DFT results

Formula, System, Functional, Remark, "Second-moment width √M_2 of the full In, Ga and H ESR hyperfine envelope [mT]", "Standard deviation of the full EPR spectrum due to In, Ga and H hyperfine splittings excluding the largest-contributing nucleus [mT]", Spin PR (fraction of the ~170-atom supercell)
"InGaZnO4 (amorphous, low density, 4.75 g/cm³)", "O vacancy holding two H (charge +1; as H2; the missing O was bonded to 1 Ga and 2 Zn; nearest metals Ga at 1.8 Å, Zn at 2.6 Å, Zn at 2.8 Å, In at 3.1 Å and Ga at 3.7 Å)", DFT-r2SCAN, not checked against measurements; a learned potential made the glass; the structure isn't a minimum in HSE06; this form is never the stable one in HSE06, 118.4, 3.3, 0.023